Calculated properties

Formula, Symmetry, Case, Theory, Remark, Result
a-GaZnO (Ga:Zn = 1:2), -, "16 O atoms (those within 4 Å of the defect) at an O vacancy holding two H (charge 0; as two H on metals; the missing O was bonded to 2 Ga and 1 Zn; nearest metals Zn at 1.7 Å, Ga at 2.3 Å, Ga at 2.3 Å, Zn at 3.4 Å and Ga at 3.4 Å)", r²SCAN, not checked against measurements; a learned potential made the glass, mean initial-state O 1s binding-energy shift (relative to the same atoms without the defect) 0.07 eV
W_3/m-ZrO₂(1̄11) (clean surface), -, lowest-energy 3D or upright configuration, r2SCAN+rVV10, -, shortest W-W distance within the cluster 2.28 Å; shortest distance to a surface O atom 2.09 Å; net Bader charge on the cluster 0.69 e; net Hirshfeld spin moment on the cluster 0.0 μB; adhesion energy against the free cluster frozen in this shape (positive if bound) 5.98 eV
first-order saddle point on the gas-phase protolysis pathway from TiCl₃F + HF to TiCl₂F₂ + HCl, -, on the singlet potential energy surface, ωB97X-D3(BJ), -, H-Cl distance (forming bond) 1.52 Å; H-Cl Mayer bond order (forming bond) 0.51
amorphous In-Ga-Zn oxide (In:Ga:Zn = 10:1:1), -, "O atom (bonded to 3 In; 3.67 Å from the defect) at interstitial H (charge -1; as a hydroxyl; nearest metals In at 2.4 Å, In at 2.5 Å, In at 2.7 Å, In at 2.9 Å and Ga at 3.2 Å)", LAK on r2SCAN geometries, "such values missed their lab check; a learned potential made the glass; it may ionize in a larger cell; metals trap two of the electrons, and in HSE06 such forms are almost never as stable as charge +1; includes a lasting rearrangement of the glass", quadrupole coupling C_Q of ¹⁷O 3.70 MHz
the reaction HI* → H* + I* on Ru(0001) precovered with 3.1 Me-amd per nm², -, "1.59 nm² cell, Me-amd: N,N'-dimethylacetamidinate", optB88-vdW//rev-vdW-DF2, the same calculation in rev-vdW-DF2 missed its lab check on clean surfaces' barriers; the clean surface's value is doubtful; the saddle is mainly another motion than the bond's breaking; it binds differently on the clean surface; the clean surface's cell may differ in width, "energy of the transition state less that on the clean surface, both relative to the gas 0.81 eV"
In solute atom at the [001] symmetric tilt Σ5 (310) grain boundary in face-centred cubic Ir, -, solute coverage of one atom per 0.94 nm², r²SCAN, not checked against measurements, free-surface segregation energy from a substitutional site in bulk Ir (negative if bound) (solute left where the cleavage finds it) -2.10 eV
Re, P6₃/mmc, "free-standing 0.63 nm thick (10-11) film, 6 atomic layers thick, outermost Re layer on each side 0.35 Å from the subsurface layer before relaxation", r²SCAN, this method missed its lab check on elements' work functions, work function 5.00 eV
a-InZnO (In:Zn = 5:1), -, "In atom (bonded to 5 O; 2.82 Å from the defect) at an O vacancy with one H 2.8 Å away (charge -1; as H on metal; the missing O was bonded to 3 In; the metals nearest to the vacant site are In at 1.5 Å, In at 1.9 Å, In at 2.3 Å, In at 2.8 Å and In at 3.4 Å)", LAK on r2SCAN geometries, "such values missed their lab check, which had only other elements; a learned potential made the glass; metals trap two of the electrons, and in HSE06 such forms are almost never as stable as charge +1", quadrupole coupling C_Q of ¹¹⁵In 226 MHz
O dangling bond (backed by two Al) with F in place of the O near the interface of amorphous Al2O3 on monolayer MoS2, -, 1.7 Å into the a-Al₂O₃ from interface 1, HISS, one site in one model; shallow levels aren't counted, stable charge across the gap of monolayer MoS2 0.00 e
ZnSe, -, point defect Kᵢ, r²SCAN, -, Bader charge of the K atom (defect charge +1) 0.66 e
aqueous cleavage of the Si-O bond of SiH(GeH₃)₂-OH (a cluster model of SiGe) by OH⁻, -, "3 additional explicit water molecules, 1 M etchant, associative mechanism", PBE0-D3(BJ)/SMD//B3LYP-D4, this method missed its lab check, "Gibbs energy of the reactant complex relative to the separated reactants (25 °C) -18.9 kJ/mol; Gibbs energy of the first transition state relative to the separated reactants (Si-O forms, 25 °C) 39.8 kJ/mol; Gibbs energy of the intermediate relative to the separated reactants (adduct, 25 °C) 3.8 kJ/mol; Gibbs energy of the second transition state relative to the separated reactants (Si-O breaks and H transfer, 25 °C) 42.8 kJ/mol; Gibbs energy of the product complex relative to the separated reactants (25 °C) -17.9 kJ/mol"
gaseous La(OMe), -, name: methoxolanthanum, binary-encounter-Bethe (BEB) theory on G0W0 levels//ωB97X-D3(BJ), not checked against measurements, peak total electron-impact ionization cross section 13.2 Å²; electron energy at the peak of the ionization cross section 53 eV
SiH₃CH₃* → SiH₂CH₃* + H* reaction on CH₃-precovered (8.2 CH₃/nm²) RuSi(110) of CsCl type with Ru/Si termination, -, surface cell area 0.97 nm², r2SCAN+rVV10//rev-vdW-DF2, "the same calculation in rev-vdW-DF2 missed its lab check on clean surfaces' barriers; the surface itself rearranges; the layer rearranges into a higher form than its reference, and a lower one may exist", "activation barrier from the adsorbed reactant 0.33 eV; reverse activation barrier from the separately adsorbed products 0.82 eV; energy of the transition state relative to the gas-phase reactant 0.01 eV; energy of the transition state less that on the clean surface, both relative to the gas 1.42 eV"
OH-terminated m-HfO₂(001) (7.6 bridging OH nm⁻²), -, "F atom (bonded to C; F-C 1.32 Å; one of 2 alike) of intact adsorbed hexafluoroacetylacetone (enol), adsorbed at a surface density of 0.95 × 10¹⁴ per cm²", PBEsol ΔSCF on r2SCAN+rVV10 geometries, "its lab check passed, but had no case like this; at best metastable, as a reacted form is lower", "core-level F 1s binding energy (from the vacuum level of the adsorbate-free surface, calibrated to one measured line) 693.58 eV"
interstitial H in amorphous In-Sn-Zn oxide (In:Sn:Zn = 1:1:1), -, mean over sites, r2SCAN + transition-state theory, "a learned potential made the glass; not checked against measurements; leaves out hops that are too fast for the theory, which lowers the mean", "log10 of the lowest-barrier hop's rate per second (charge +1, the proton moves to another O, at 100 °C) 4.7; log10 of the lowest-barrier hop's rate per second (charge +1, the proton moves to another O, at 250 °C) 7.1; log10 of the lowest-barrier hop's rate per second (charge +1, the proton moves to another O, at 400 °C) 8.5"
Sb-for-Si substitution at the CSL interface of tetragonal WSi₂(110) and WC-type TaN(0001) (Ta-terminated), -, "substituting on the most open Si site, one solute atom per 0.71 nm², matched at 4:9 surface cells, rotated by 0.2°, TaN strained by 3.1% and 2.3%", r²SCAN, "not checked against measurements; an idealized interface, with no sites tried inside the TaN", segregation energy from a substitutional site in bulk WSi2 (negative if bound) -0.54 eV
Ta-for-Ir substitution at the Σ5 (310)[001] symmetric tilt grain boundary in IrAl of CsCl type, -, "solute on the Ir site 1.3 Å away from the interface plane, boundary area of 0.85 nm² per solute atom", r²SCAN, not checked against measurements, segregation energy from a substitutional site in bulk IrAl (negative if bound) -1.34 eV
α-Al2O3, R-3c, "C on O's site next to Hf on Al's site, charge +1", r²SCAN, "such values missed their lab check, which had only other elements", initial-state Al 2p binding-energy shift from the perfect crystal (one atom 2.1 Å from the defect's centre) 0.07 eV; initial-state Al 2p binding-energy shift from the perfect crystal (one atom 2.2 Å from the defect's centre) -0.19 eV; initial-state Al 2p binding-energy shift from the perfect crystal (one atom 2.7 Å from the defect's centre) -0.11 eV; initial-state Al 2p binding-energy shift from the perfect crystal (one atom 3.0 Å from the defect's centre) 0.47 eV
wet-chemical oxidation of the Ge-Ge bond in the germanium model cluster GeH(GeH₃)₂-GeH₃ by aqueous H₂O₂ containing HF, -, "3 extra explicit H2O, preassociated etchant at 1 mol/L, concerted oxidation", PBE0-D3(BJ)/SMD//B3LYP-D4, this method missed its lab check, "Gibbs energy of the reactant complex relative to the separated reactants (25 °C) 19.5 kJ/mol; Gibbs energy of the transition state relative to the separated reactants (2 Ge-O bonds form, Ge-Ge breaks, O-O breaks and H transfer, 25 °C) 137.0 kJ/mol; Gibbs energy of the product complex relative to the separated reactants (25 °C) -315.5 kJ/mol"
aqueous-phase scission of the yttrium–oxygen bond in YCl₂(H₂O)-OY(OH)₂(H₂O) (a molecular model for Y₂O₃) by H₂O₂ (whose oxygen–oxygen bond stays intact), -, "with 3 extra explicit water molecules and 1 M etchant, route where the new group first attaches to the metal", ωB97M-V/SMD//B3LYP-D4, "this method missed its lab check; the change with temperature is unreliable; the metal has fewer neighbors than in many solids, so may react far more easily than its film; the metal may hold too few waters; ωB97M-V's barriers on metals are below measured ones; forms with a further bridge, which can be much lower, were left out", "Gibbs energy barrier at 80 °C (largest rise from the reactants or any minimum reached first) 52.3 kJ/mol; log10 of the Eyring rate per bond in s⁻¹ (80 °C, 1 mol/L of etchant) 5.1"
ordered Ga₀.₈₇₅Al₀.₁₂₅As, F4̄3m, "point defect Agᵢ, ordered alloy, elemental reference states for all atomic chemical potentials", rev-vdW-DF2 with HSE06 band edges, a lower state may be missing; not checked against measurements, formation energy with Fermi level in mid gap 2.04 eV; most stable charge with Fermi level in mid gap 1 e
β-Si₃N₄, P6₃/m, "Si_N-Hᵢ associate, N sublattice position coordinated by 3 Si atoms, mean separation 1.74 Å, total spin magnetization 1 μB (charge state -1), 0 μB (charge state -2), metastable state of the -1 defect", HSE06, one charge is never the lowest (negative U); the pair isn't bound at some charges, transition level above valence band (-1/-2) 3.38 eV; transition level below conduction band (-1/-2) 2.39 eV
attack by the O atom of aqueous NH₂OH on In₂O₃ (modeled by the In(OH)₂(H₂O)-OIn(OH)₂(H₂O) cluster) with rupture of the In–O bond, -, "with 3 extra explicit water molecules and 1 M etchant, route where the new group first attaches to the metal", PBE0-D3(BJ)/SMD//B3LYP-D4, "this method missed its lab check; the change with temperature is unreliable; the metal has fewer neighbors than in many solids, so may react far more easily than its film; the metal may hold too few waters; ωB97M-V's barriers on metals are below measured ones; forms with a further bridge, which can be much lower, were left out", "log10 of the Eyring rate per bond in s⁻¹ (80 °C, 1 mol/L of etchant) 5.3"
unmodified silver (111), -, "ordered monolayer of the carboxylic acid C7H6O2 (R-COOH → RCOO* + ½ H2, R = phenyl), 4.63 molecules/nm², 2 per cell", rev-vdW-DF2, this kind of calculation missed its lab check, "monolayer thickness (from the uncoated surface's top atom to the molecules', not counting H) 6.8 Å"
GaN, -, "Be_Ga-Mn_Ga associate, charge -1, spin 2, about Cs symmetry, nucleus: Mn with 4 N at 1.92 to 2.04 Å, part of the defect and with the most spin", DD-PBE0 on HSE06 geometries, -, net spin on the atom (in its Voronoi cell) 3.784 electrons
Cu2Al3, P-3m1, "free-standing 1 nm thick (0001) film, 10 atomic layers, both faces Al-terminated and cut 0.95 Å above the next Cu layer", PBEsol on rescaled r2SCAN geometries, not checked against measurements, excess energy over the bulk crystal (0 K) 0.248 eV/atom; excess energy per nominal surface area (0 K) 1.37 J/m²
isolated Mg adatom on H-terminated Ge(100)-(2×1) (one H per dimer atom), -, -, HSE06+D3(BJ)//r2SCAN+rVV10, the same calculation in r2SCAN+rVV10 missed its lab check on metal adatoms; D3's coefficients switch near this geometry, adsorption energy from the free atom (negative if bound) -0.537 eV
SiH3 adsorbed on Co/Si-terminated CoSi(100) precovered with 1.3 iPr-amd per nm², -, "1.56 nm² cell, iPr-amd: N,N'-diisopropylacetamidinate", rev-vdW-DF2, this method missed its lab check on clean surfaces, formation energy (against SiH4(g) and H2(g)) -1.36 eV
ordered AlSb₀.₅As₀.₅, P4̄m2, "point defect Mnᵢ, ordered alloy, elemental reference states for all atomic chemical potentials", rev-vdW-DF2 with HSE06 band edges, a lower state may be missing; not checked against measurements, formation energy with Fermi level in mid gap 1.69 eV; most stable charge with Fermi level in mid gap 1 e
4H-SiC, -, "F_C-Sc_Si associate, most stable configuration of each charge state", r²SCAN, not checked against measurements, "relaxation volume (charge +1, Fermi level at the valence band top) 11.4 Å³; relaxation volume (charge +1, Fermi level at the conduction band bottom) 11.7 Å³; slope of the formation energy with tensile biaxial strain in the (001) plane (charge +1, Fermi level at the valence band top) -324 meV/%; slope of the formation energy with tensile strain under uniaxial stress along [100] (charge +1, Fermi level at the valence band top, minimum over orientations) -142 meV/%; slope of the formation energy with tensile strain under uniaxial stress along [100] (charge +1, Fermi level at the valence band top, maximum over orientations) -104 meV/%"
a-GaZnO (Ga:Zn = 2:1), -, "Ga atom (bonded to 4 O at 1.79 to 1.99 Å), pristine, quenched model 4", r2SCAN with semicore states, such values missed their lab check; a learned potential made the glass, quadrupole coupling C_Q of ⁷¹Ga -33.7 MHz
ZnO (P63mc) with Pb on 2.78% of the Zn sites (1.2×10²¹ cm⁻³), -, "periodic array of neutral dopants, at the undoped r2SCAN lattice, no spin-orbit coupling", TASK on r2SCAN geometries, not checked against measurements, shift of the valence band edge on doping (aligned at the host's cores) 0.020 eV; spectral weight kept by the valence band edge 93 %; share of the valence band edge on Pb 0.1 %